Calculated properties

| Crystal | Space group | System | Functional | Remark | Result | expt. |
|---|---|---|---|---|---|---|
| CSeZr2 | R-3m | Pb substitutional on Zr, 1 in 14 | PBEsol | - | substitutional energy 4.74 eV | - |
| MgO3Zn2 | P63mc | neutral Zn antisite on the Mg site, 48-atom cell, from the pure elements | r2SCAN | - | formation energy 2.44 eV | - |
| SnGeSi2O8 | Immm | Ga substituting for Sn, 1 in 4 | LDA | doubtful: it includes the strain energy of another functional's geometry | substitutional energy -0.16 eV | - |
| CSiSn | P3m1 | neutral Sn antisite on the Si site (3-fold site), 24-atom cell | PBEsol | - | mean outward displacement of first-shell atoms from the defect site 0.117 Å; greatest distance moved by any host atom 0.180 Å | - |
| C3HfTi2 | Immm | - | PBEsol | - | mean separation ⟨d⟩ between hafnium and its 6 closest neighbors 2.235 Å | - |
| rhombohedral antimony | R-3m | neutral Sb vacancy, under -2% of biaxial strain in the (0001) plane, 32-atom cell, from the pure elements | PBE | doubtful: it includes the strain energy of another functional's geometry | formation energy 0.79 eV | Sb (rhombohedral, R-3m): vacancy formation energy 1.4 eV |
| rhombohedral Bi | R-3m | (11-20) surface, 6.9 Å film | PBEsol | doubtful: it includes the strain energy of another functional's geometry | surface energy γ 0.46 J/m^2 | Bi (phase not stated): mean surface energy 0.55 J/m² (523 K) |
| CdSnTe3 | R3m | - | PBE | - | average DOS within approximately ±0.2 eV of the Fermi level 0.562 states/eV per atom | - |
| ordered Ta0.5Nb0.5N | Pmm2 | - | PET-MAD-S 1.6 (machine-learned potential) | - | incompressibility 275 GPa | - |
| MoReS4 | Cm | - | LDA | - | average DOS within approximately ±0.2 eV of the Fermi level 0.414 states/eV per atom | - |
| arsenic selenide | P21/c | - | LDA | doubtful: the k-points may have missed a band edge, or a crossing of bands | electron band mass 0.42 m₀ | As2Se3 (phase not stated): electron mass 0.36 m_e |
| nickel germanide(010) surface | Pmmn | 8.4 Å film | PBE | - | work function 4.64 eV | - |